Q: What does HSE06 give for interstitial hydrogen near the interfaces of Si3N4 with the two polar faces of GaN (5.4 Å into the GaN from interface 2, the N face, (000-1), of GaN against Si3N4, bonded to 1 Ga + 1 N at charge +1, bonded to 3 Ga at charge -1, Fermi level at the VBM of GaN, against H2 molecules) (remark: one site in one model; the H stays a proton, with its electrons on the stack's own atoms; not checked against measurements)?
A: The formation energy (charge 0) is 2.80 eV.

Q: What does ωB97X-D3(BJ) give for the product complex that precedes separation into W(OSiH2OSiH2OH)F5 and HF in the vapor-phase WF6 + HOSiH2OSiH2OH reaction (singlet; path: proton relay through the neighboring OH; second reactant: a molecular model of a pair of neighbouring silanols; surface modeled: silica)?
A: The W-F distance (bond that the reaction breaks) is 4.02 Å, the W-F Mayer bond order (bond that the reaction breaks) is 0.03, the H-O distance (shorter bond that the reaction breaks) is 1.70 Å, the H-O Mayer bond order (shorter bond that the reaction breaks) is 0.09, the H-O distance (longer bond that the reaction breaks) is 3.43 Å and the H-O Mayer bond order (longer bond that the reaction breaks) is 0.00.

Task: estimate the rev-vdW-DF2 result for the reaction Ru(C2H5)Cp(CO)2* + O* → Ru(cyclo[CCHCHCHCH])(C2H5)(CO)2* + OH* on Ru(10-15).
Answer: C-H distance in the transition state (breaking bond) 1.34 Å, H-O distance in the transition state (forming bond) 1.28 Å, magnitude of the transition state's imaginary frequency (rigid slab) 1309 cm-1, net Bader charge on the adsorbate in the transition state -1.76 e and zero-point correction to the forward barrier -0.08 eV

Q: What does rev-vdW-DF2 give for the band of the bend of CH bonded to two C and Hf (the 2nd highest in wavenumber of 6 such; one mode per cell) at the reacting site after the step O-Hf(C5H5)(NMe2)2* → O-HfH(C5H5)(NMe2)* + MeN=CH2 (earlier: HfCp(NMe2)3 binds at O-H and loses NMe2 as HNMe2) on hydroxylated (101) face of α-cristobalite SiO2 with 4.9 OH nm⁻² present as single silanols (A_cell = 1.6 nm²) (remark: not checked against measurements; the product may have lower forms)?
A: The infrared intensity (per cell, field normal to the surface) is 0.2 km/mol.

Q: What does HSE06 on r2SCAN geometries give for an In atom (bonded to 5 O; to 6 O without the defect; 3.44 Å from the defect) at interstitial H (charge -1; as H on metal; nearest metals In at 1.9 Å, In at 2.0 Å, Ga at 3.0 Å, In at 3.1 Å and In at 3.4 Å) in amorphous In-Ga-O with In:Ga = 3:1 (remark: such values missed their lab check, which had only other elements; a learned potential made the glass; usually not the lowest form at this charge; includes a lasting rearrangement of the glass)?
A: The quadrupole coupling C_Q of ¹¹⁵In is -308 MHz.

Task: estimate the RPBE//rev-vdW-DF2 result for the molybdenum (111) surface with adsorbed (CH3)3CN (lateral cell area: 1.2 nm²) (remark: not checked against measurements; the surface itself rearranges; a forced packing, past saturation).
Answer: mean formation energy per adsorbate (5.8 per nm², against CH4(g), NH3(g) and H2(g)) 5.99 eV

Q: What does scalar-relativistic CCSD(T) give for an isolated pair of neutral Ne and Sc atoms (lowest electronic state found, relative to the separate atoms) (remark: not checked against measurements)?
A: The interaction energy (2.6 Å apart) is 0.249 eV, the interaction energy (2.8 Å apart) is 0.171 eV, the interaction energy (3 Å apart) is 0.115 eV and the interaction energy (3.25 Å apart) is 0.066 eV.

Task: estimate the rev-vdW-DF2 result for acac adsorbed on Cu(111) (acac: acetylacetonate).
Answer: shortest bond from adsorbate O to surface Cu 2.07 Å, longest C-C bond length within the adsorbate 1.50 Å and C-O bond length within the adsorbate 1.29 Å

Q: What does r²SCAN give for cubic indium monophosphide (InP) [F-43m] (constant hydrostatic P = 8 GPa, tension ∥ [111], other σ_ij relaxed, σ and ε referenced to the state under P alone)?
A: The shortest In-P distance (among the unstrained crystal's neighbours, at the highest stress) is 2.52 Å and the longest In-P distance (among the unstrained crystal's neighbours, at the highest stress) is 2.91 Å.

Task: estimate the r²SCAN result for an O vacancy (charge +1; the missing O was bonded to 3 In; nearest metals In at 1.5 Å, In at 1.9 Å, In at 3.4 Å, Zn at 3.5 Å and In at 3.5 Å) in amorphous In-Zn-O with In:Zn = 2:1 (remark: not checked against measurements; a learned potential made the glass; it may ionize in a larger cell; this form is never the stable one in HSE06).
Answer: standard deviation of the whole ESR pattern from In, Ga and H hyperfine splittings 239.1 mT, standard deviation of the whole ESR pattern from In, Ga and H hyperfine splittings (without the nucleus that adds most) 87.7 mT and participation ratio of the spin (as a share of a cell of about 170 atoms) 0.070

Q: What does r²SCAN give for an In atom (bonded to 5 O; to 6 O without the defect; 2.55 Å from the defect) at an O vacancy holding one H (charge -1; as H on metal; the missing O was bonded to 3 In and 1 Zn; nearest metals Ga at 1.7 Å, In at 1.7 Å, In at 2.5 Å, In at 2.9 Å and Zn at 3.2 Å) in amorphous indium gallium zinc oxide with an atomic ratio of In:Ga:Zn = 4:1:1 (remark: not checked against measurements; a learned potential made the glass; metals trap two of the electrons, and in HSE06 such forms are almost never as stable as charge +1; without the cell's charged background, about 0.2 eV higher per unit of positive charge; with the core hole its sign may differ)?
A: The initial-state In 1s binding-energy shift (relative to its element's mean in the defect-free film) is 0.33 eV and the initial-state In 1s binding-energy shift (relative to the same atom without the defect) is 0.50 eV.

Q: What does r²SCAN give for the O interstitial (O_{i}) in tetragonal copper dialuminide (CuAl2) [I4/mcm]?
A: The relaxation volume (192-site supercell) is 6.2 Å³ and the distance from the defect atom to the nearest Al atom is 1.92 Å.

Task: estimate the r²SCAN result for amorphous In-Ga-Zn oxide (In:Ga:Zn = 3:1:1) (remark: a learned potential made the glass).
Answer: mean coordination number of O 3.59

Task: estimate the ωB97M-V/SMD//B3LYP-D4 result for the fourth transition state in the aqueous cleavage of the Si-N bond of Si(NH2)3-N(SiH3)2 (a cluster model of silicon nitride) by H3PO4 with H3O⁺ (3 further explicit waters, etchant at 1 mol/L, its parts already together, associative path; at this point: H transfer).
Answer: Si-N Wiberg bond order (bond to the leaving group) 0.65, intrinsic atomic orbital charge on the central Si 1.70 e and intrinsic atomic orbital charge on the leaving N -1.32 e

Task: estimate the RPBE on PBEsol geometries result for substitutional Ge on the W site at the 1/2⟨111⟩ 71° mixed dislocation in cubic wolfram (W) [Im-3m] (dislocation with b = 1/2⟨111⟩ lying along ⟨111⟩ in the (110) slip plane, defect–image distance 8.2 Å along the line) (remark: the same calculation in r2SCAN missed its lab check).
Answer: binding energy to the dislocation (positive if they attract) 1.14 eV

Q: What does r2SCAN + spin-orbit coupling give for orthorhombic LaPt [Cmcm] (remark: not checked against measurements)?
A: The product ρλ of resistivity and mean free path (constant mean free path, along a) is 11.8 ×10⁻¹⁶ Ω m², the product ρλ of resistivity and mean free path (constant mean free path, along b) is 20.1 ×10⁻¹⁶ Ω m², the product ρλ of resistivity and mean free path (constant mean free path, along c) is 9.32 ×10⁻¹⁶ Ω m² and the product ρλ of resistivity and mean free path (constant mean free path, averaged over directions) is 12.4 ×10⁻¹⁶ Ω m².

Q: What does B2GP-PLYP-D3(BJ)//ωB97X-D3(BJ) give for the gas-phase dissociative electron attachment e⁻ + Rh(thd) → Rh⁻ + thd (thd: 2,2,6,6-tetramethyl-3,5-heptanedionato) (remark: not checked against measurements; a ground state's spin is unsure; an atom's spin-orbit lowering may be too small)?
A: The thermochemical threshold energy at 0 K is 2.44 eV.

Task: estimate the r2SCAN+rVV10 result for one Y atom on free-standing monolayer h-BN with a four-atom hole (one N and its three neighbours) whose 6 rim atoms are replaced by O (where it lands) (remark: this method missed its lab check).
Answer: distance from the sheet's mid-plane 0.10 Å

Task: estimate the HSE06 at r2SCAN's lattice result for a Mg–C defect pair (Mg_{Si}–C_{i}) in 4H-carborundum (4H polytype, 0 charge state, C1 symmetry) (remark: the structure may be metastable in r2SCAN).
Answer: bond length C-C (at the defect) 1.230 Å

Q: What does transition-state theory on rev-vdW-DF2//r2SCAN+rVV10 (no better than guessing on published processes) give for the initial uptake of MoCl5 after the inhibitor (dimethylamino)trimethylsilane (100 Pa; a full layer wherever it stays) on bare Mo(110) versus amorphous SiO2 with 4.1 F per nm² (precursor gas at 10 Pa) (remark: this method missed its lab check on sticking probabilities; first steps on ideal surfaces, not a film's selectivity; one patch of a glass that a learned potential made; the limits are for a further step that takes 1 s or no time; the slab has a lower form; this approach missed its lab check on selectivity; uptake on Mo(110) may be too high; uptake on fluorinated SiO2 is rough)?
A: The lower limit of log10 of the uptake rate on Mo(110) over that on fluorinated SiO2 (250 °C) is 11.5, the lower limit of log10 of the uptake rate on Mo(110) over that on fluorinated SiO2 (400 °C) is 10.1, the lower limit of log10 of the uptake rate on Mo(110) over that on fluorinated SiO2 (550 °C) is 9.1, the upper limit of log10 of the uptake rate on Mo(110) over that on fluorinated SiO2 (250 °C) is 15.2, the upper limit of log10 of the uptake rate on Mo(110) over that on fluorinated SiO2 (400 °C) is 15.8 and the upper limit of log10 of the uptake rate on Mo(110) over that on fluorinated SiO2 (550 °C) is 16.2.

Q: What does rev-vdW-DF2 give for H at a subsurface interstitial site of Ir(100) (H: 1.7 at./nm², strongest-binding site ≤ 2.15 Å deep) (remark: this method missed its lab check on pure metals; the real surface reconstructs, unlike this one; reference state: not fully relaxed)?
A: The energy relative to H on the surface is 1.75 eV.

Task: estimate the RPBE//rev-vdW-DF2 result for the CO* adlayer on HfSi(210) (Si termination, b < c < a) (lateral cell area: 1.07 nm²) (remark: not checked against measurements).
Answer: mean adsorption energy per adsorbate (negative if bound) (0.9 per nm²) -0.82 eV, mean adsorption energy per adsorbate (negative if bound) (3.7 per nm²) -0.77 eV, mean adsorption energy per adsorbate (negative if bound) (5.6 per nm²) -0.91 eV, mean adsorption energy per adsorbate (negative if bound) (7.5 per nm²) -0.86 eV, mean adsorption energy per adsorbate (negative if bound) (9.4 per nm²) -0.69 eV and mean adsorption energy per adsorbate (negative if bound) (11.2 per nm²) -0.51 eV

Q: What does r²SCAN give for an O atom (bonded to 2 In and 1 Ga; 2.99 Å from the defect) at an O vacancy holding one H (charge +1; as H on metal; the missing O was bonded to 1 Ga and 2 Zn; nearest metals Ga at 1.6 Å, Zn at 2.0 Å, Zn at 2.1 Å, Zn at 3.4 Å and Ga at 3.6 Å) in amorphous InGaZnO4 of low density (5.24 g/cm³) (remark: such values missed their lab check; a learned potential made the glass)?
A: The quadrupole coupling C_Q of ¹⁷O is 4.90 MHz and the field-gradient asymmetry η is 0.47.

Task: estimate the r²SCAN result for an O atom (neighbours Ga at 1.86 Å (which has 4 O), Ga at 1.91 Å (4 O), Ga at 2.03 Å (5 O); 3.89 Å from the defect) at interstitial H (charge -1; as H on metal; nearest metals Ga at 1.6 Å, Ga at 1.9 Å, Ga at 2.8 Å, Ga at 2.9 Å and Ga at 2.9 Å) in amorphous Ga2O3 (remark: not checked against measurements; a learned potential made the glass; usually not the lowest form at this charge; without the cell's charged background, about 0.2 eV higher per unit of positive charge; with the core hole its sign may differ).
Answer: initial-state O 1s binding-energy shift (relative to its element's mean in the defect-free film) -0.12 eV and initial-state O 1s binding-energy shift (relative to the same atom without the defect) -0.54 eV

Task: estimate the r2SCAN + spin-orbit coupling + Boltzmann transport with a constant mean free path result for orthorhombic YRhSi [Pnma] (r2SCAN cell and atomic positions, with c > a > b) (remark: not checked against measurements).
Answer: transverse orbital magnetoresistance Δρ/ρ (averaged over three axes, with field times mean free path at 100 T nm) 1.2 %, transverse orbital magnetoresistance Δρ/ρ (averaged over three axes, with field times mean free path at 1000 T nm) 28 %, longitudinal orbital magnetoresistance Δρ/ρ (averaged over three axes, with field times mean free path at 100 T nm) 0.24 % and longitudinal orbital magnetoresistance Δρ/ρ (averaged over three axes, with field times mean free path at 1000 T nm) 7.1 %

Q: What does HSE06 give for an O–vacancy defect pair (OAs–VGa) in zinc-blende gallium monoarsenide [F-43m] (charge -1, spin 1/2, about Cs symmetry, nucleus: Ga with 4 As at 2.43 to 2.48 Å, 2.43 Å from the atom with the most spin, mean of 2 alike) (remark: rough, as it's sensitive to the k-mesh; the isotropic part lacks core polarization)?
A: The principal ⁶⁹Ga hyperfine value (smallest in size) is -29.8 MHz, the principal ⁶⁹Ga hyperfine value (middle in size) is -35.8 MHz and the principal ⁶⁹Ga hyperfine value (largest in size) is -37.5 MHz.

Task: estimate the transition-state theory on r2SCAN+rVV10 result for dicarbonyl(cyclopentadienyl)cobalt adsorbed on non-crystalline Si3N4 with 4.3 surface NH2 and 4.3 surface NH per square nanometer (at a gas pressure of 10 Pa, in a 1.16 nm² simulation cell) (remark: not checked against measurements; one patch of a glass that a learned potential made; the slab has a lower form).
Answer: log10 of the equilibrium fractional coverage by the intact molecule, ignoring reactions (250 °C) -6.6

Q: What does B2GP-PLYP-D3(BJ)//ωB97X-D3(BJ) give for the gas-phase dissociative electron attachment e⁻ + GaMe2(dmp) → GaMe(dmp)⁻ + CH3 (dmp: 3-dimethylaminopropyl) (remark: not checked against measurements)?
A: The thermochemical threshold energy at 0 K is 2.88 eV.

Q: What does HSE06 on r2SCAN geometries give for a Ga atom (with a share of the trapped electrons; neighbours O at 1.82, 1.88 and 1.89 Å; nearest metal Ga at 2.59 Å; 1.58 Å from the defect) at an O vacancy (charge 0; the missing O was bonded to 2 Ga and 1 Zn; nearest metals Ga at 1.4 Å, Ga at 1.6 Å, Zn at 1.7 Å, Zn at 3.3 Å and Zn at 3.4 Å) in amorphous Ga-Zn oxide (Ga:Zn = 1:5) (remark: such values missed their lab check; a learned potential made the glass; the sign means little, as η is near 1)?
A: The quadrupole coupling C_Q of ⁷¹Ga is -9.4 MHz and the field-gradient asymmetry η is 0.93.

Q: What does PBEsol give for cubic scandium trialuminide (Al3Sc) [Pm-3m] (L1_2 phase, under uniaxial tensile stress along [110])?
A: The true tensile stress (at 1% tensile strain) is 1.77 GPa, the true tensile stress (at 2.5% tensile strain) is 4.10 GPa, the true tensile stress (at 5% tensile strain) is 6.91 GPa, the true tensile stress (at 7.5% tensile strain) is 8.48 GPa, the true tensile stress (at 10% tensile strain) is 8.94 GPa and the true tensile stress (at 12.5% tensile strain) is 9.56 GPa.

Task: estimate the HISS result for a regular Hf-O bond near the interface of orthorhombic Hf0.5Zr0.5O2(100) on amorphous SiO2 (0.2 Å into the orthorhombic Hf0.5Zr0.5O2 from interface 1, total charge 0, reaction: among the atoms of Hf-O + H2O, a step that breaks Hf-O, O-Si and O-H and forms O-H) (remark: one path at one site in one model; a more direct path may be much lower; not checked against measurements).
Answer: forward barrier 1.06 eV and reverse barrier 0.77 eV

Q: What does harmonic transition-state theory on rev-vdW-DF2 give for the reaction AlH(N(CH3)2)* → Al(N(CH3)2)* + H* on Al-terminated RuAl(100) (remark: this method missed its lab check on barriers)?
A: The log10 of the forward rate constant in s⁻¹ (200 °C) is 3.7, the log10 of the forward rate constant in s⁻¹ (300 °C) is 5.4, the log10 of the forward rate constant in s⁻¹ (400 °C) is 6.6 and the log10 of the backward rate constant in s⁻¹ (300 °C, per site at unit coverages) is 10.0.